Simulation summary

the aqueous oxidation of the Si-C bond of Si(OSiH3)(OH)2-CH3 (a cluster model of a low-k organosilicate) by HO2⁻, 3 further explicit waters, etchant at 1 mol/L, multistep oxidation | B3LYP-D4/C-PCM (remark: this method missed its lab check) | free energy rise between the two structures that determine the ωB97M-V barrier (25 °C) 122.7 kJ mol⁻¹
carbon (C) (space group Fd-3m), nitrogen at a substitutional site complexed with arsenic at a substitutional site, charge +1, spin 1/2, about Cs symmetry, nucleus: As with 1 N at 1.71 Å and 3 C at 1.77 to 1.78 Å, part of the defect, 2.71 Å from the atom with the most spin | HSE06 (remark: the isotropic part lacks core polarization; in a test radical the isotropic part was over 25% off the all-electron value) | smallest-magnitude principal value of the ⁷⁵As hyperfine tensor 1.02 MHz | ⁷⁵As principal hyperfine coupling constant of intermediate magnitude -1.54 MHz | largest-magnitude principal value of the ⁷⁵As hyperfine tensor -4.45 MHz
adsorbate-free Co(0001), O atom (in C5MoO5; bonded to C; one of 3 alike) of the adsorbed product of the step Mo(CO)6 → Mo(CO)5* + CO*, surface coverage 1.19 nm⁻² | RPBE ΔSCF on r2SCAN+rVV10 geometries (remark: not checked against measurements; the product may have lower forms) | O 1s XPS chemical shift (work function of the adsorbate-free surface added) from O bound to C in gas-phase molybdenum hexacarbonyl -2.51 eV
HfO2 (space group Pca21), Ti on Hf's site, charge -1, spin 1/2, about C1 symmetry, nucleus: Hf with 7 O at 2.05 to 2.29 Å, 3.37 Å from the atom with the most spin | HSE06 (remark: the electron may be partly the host's own) | spin density integrated over the atom's Voronoi cell 0.001 electrons | atomic d spin population ρd (PAW sphere) 0.001 electrons
Al(CH3)3 adsorbed on Al-terminated Al3Ti(110) precovered with 10.0 Cl per nm², 1.4 nm² cell | rev-vdW-DF2 (remark: this method missed its lab check on clean surfaces; the surface itself rearranges; an adsorbed state may be short-lived; the layer has a lower arrangement that the search missed; may include a further rebuilding of the surface; it binds differently on the clean surface) | change in adsorption energy relative to the clean surface (positive = weaker binding) 0.38 eV
a-Al2O3/(-201) β-Ga2O3 heterostructure, O atom (bonded to 3 Al at 1.77 to 1.82 Å; 2.3 Å from the defect's centre; 2.8 Å into the amorphous Al2O3 from the interface) at an O vacancy (charge +1; spin moment 1 μB; 4.4 Å into the amorphous Al2O3 from the interface) in a stack | HSE06 (remark: one small model of the interface; the glass has partly ordered) | IAO-derived net atomic charge q(O) in the ground state -0.90 e
a Si vacancy near the interface of SiO2 on Si0.75Ge0.25(110) strained to Si, 0.8 Å into the Si0.75Ge0.25 from interface 1, at a site bonded to 1 O + 3 Si, Fermi level at the VBM of Si0.75Ge0.25, against Si | HSE06 (remark: one site in one model; includes a wider rearrangement of the stack; not checked against measurements) | formation energy of the defect with charge q = +1 2.31 eV | formation energy of the defect with charge q = -1 2.79 eV | formation energy of the defect with charge q = -2 3.98 eV
a-SiOₓ (x = 1.75, Si40O70 model), reaction Si-Si + HBr → Si-Br + H-Si of one molecule with one Si-Si bond, averaged over 3 representative bonds | r2SCAN+rVV10 (remark: this method missed its lab check on reaction energies; the glass is a bond-switching model; many such bonds gave no path) | net reaction energy E_rxn (reference: molecule in vacuum and empty glass matrix, negative values favorable) 1.13 eV